When YCl3 (P63/m) (at 1 GPa) is calculated with rSCAN (remark: doubtful), the hole mass (harmonic mean over directions) is 2.064 m_e.
When Ca2In2O5 (Ima2) is calculated with PBEsol+D3(BJ) (remark: doubtful), the hole mass (harmonic mean over directions) is 0.911 m_e.
We ran vdW-DF on Cd2SSe (R3m) (+0.5% biaxial strain in the (0001) plane) and found that its hole mass (harmonic mean over directions) is 0.245 m_e, its energy relative to the unstrained cell is 0.363 meV/atom and its mean in-plane stress, positive in tension is 0.372 GPa.
We ran LDA on Cd4HgZnS6 (Cm) and found that its hole mass (harmonic mean over directions) is 0.193 m_e.
We ran GLLB-SC on YAgSTe (Pmm2) (+2% biaxial strain in the (001) plane, other dimensions held) and found that its hole mass (harmonic mean over directions) is 0.636 m_e.
When SiO2 (C2) is calculated with PBE+D3 (remark: doubtful), the hole mass (harmonic mean over directions) is 3.829 m_e.
When Si2GeO6 (C222) is calculated with PBE+D3(BJ) (remark: doubtful), the hole mass (harmonic mean over directions) is 2.989 m_e.
We ran PBE+D4 on MgGaAlO4 (Imma) (-1.6% uniaxial strain along [100]) (remark: doubtful) and found that its hole mass (harmonic mean over directions) is 1.667 m_e.
When BaSrTi2O6 (Fm-3m) (-4.5% uniaxial strain along [111]) is calculated with PBE, the hole mass (harmonic mean over directions) is 1.142 m_e.
We ran vdW-DF-cx on Rb2Te (P63/mmc) (at 1.5 GPa) and found that its hole mass (harmonic mean over directions) is 0.414 m_e.
When Sr2HfSnO6 (I4/m) is calculated with r2SCAN (remark: doubtful), the hole mass (harmonic mean over directions) is 2.053 m_e.
When Mg2SnSiN4 (I-4) (+3% biaxial strain in the (100) plane) is calculated with LDA (remark: doubtful), the hole mass (harmonic mean over directions) is 1.124 m_e.
When W2Mo2S3Te5 (Pm) (+1.5% uniaxial strain along [100]) is calculated with PBE+D3(BJ), the hole mass (harmonic mean over directions) is 1.882 m_e, the energy relative to the unstrained cell is 2.172 meV/atom and the uniaxial stress, positive in tension is 2.217 GPa.
We ran PBEsol+D3 on H12CuSnN2O6 (P-1) (+3% biaxial strain in the (100) plane) (remark: doubtful) and found that its hole mass (harmonic mean over directions) is 3.370 m_e.
We ran rSCAN on BaCaZr2O6 (Fm-3m) (remark: doubtful) and found that its hole mass (harmonic mean over directions) is 1.287 m_e.
When YSc4In3N8 (Pm) (-2% biaxial strain in the (001) plane) is calculated with PBEsol, the hole mass (harmonic mean over directions) is 0.586 m_e, the energy relative to the unstrained cell is 13.63 meV/atom and the mean in-plane stress, positive in tension is -9.054 GPa.
We ran PBEsol on GeTiO4 (P312) (-1% biaxial strain in the (0001) plane) (remark: doubtful) and found that its hole mass (harmonic mean over directions) is 2.505 m_e.
When Zn2ScAl3O8 (R-3m) is calculated with PBEsol, the hole mass (harmonic mean over directions) is 1.314 m_e.
We ran PBEsol on PbBPF10 (P-62m) (remark: doubtful) and found that its hole mass (harmonic mean over directions) is 4.907 m_e.
We ran PBE on NaRb3H4 (Pmmm) (-1% uniaxial strain along [010]) (remark: doubtful) and found that its hole mass (harmonic mean over directions) is 0.847 m_e.
We ran PBEsol on Li2TaNbO6 (C2) (+0.5% biaxial strain in the (100) plane) (remark: doubtful) and found that its hole mass (harmonic mean over directions) is 1.450 m_e.
When AgTlTe (Pnma) (+1.6% biaxial strain in the (001) plane) is calculated with TASK (remark: doubtful), the hole mass (harmonic mean over directions) is 0.675 m_e.
We ran PBE on Y2ScBiO6 (R3) and found that its hole mass (harmonic mean over directions) is 2.463 m_e.
We ran PW91 on Zn4TeSeS2 (Cm) and found that its hole mass (harmonic mean over directions) is 0.309 m_e.